Calculated properties

formula	space group	system	theory	formation energy [eV]
AgGa2Se4	P-42m	neutral O interstitial, 28-atom cell, from the pure elements	r2SCAN	-0.8
Ti3ZnC2 MAX phase	-	neutral titanium-site vacancy (V_Ti) (6-fold site), 48-site supercell, all Δμ = 0 relative to the elemental phases	PET-OMat-S (machine-learned potential)	7.1